The (110) surface of Co4PdAl5 [P4/mmm] (7.9 Å film) was studied in MACE-MPA-0 (machine-learned potential), where its surface energy equals 1.83 J/m².